{"formula": "NbMoSe4", "sg": "Cm", "case": "sheet, 2 layers", "xc": "r2SCAN+D3(BJ)-ATM", "cleaving energy [J m⁻²]": 0.38}
{"formula": "Mo₂TaW₃", "sg": "Cm", "xc": "PET-MAD-S 1.6 (machine-learned potential)", "Voigt–Reuss–Hill shear modulus [GPa]": 104.7, "Young's modulus (Voigt–Reuss–Hill average) [GPa]": 268.5, "Poisson's ratio (Voigt–Reuss–Hill average)": 0.282}